Simulation summary

Formula  Symmetry  Case  Functional  Remark  Work function [eV]
Mo<sub>2</sub>S<sub>3</sub>Se  -  P dopant on a S site (site 2 of 3) in a sheet, doped with 8.33% phosphorus  DFT (PBEsol)  doubtful  5.6
monoclinic PdNiSi<sub>2</sub>(001) slab  P2<sub>1</sub>/m  t<sub>film</sub> = 11.7 Å  DFT (PBEsol)  -  4.6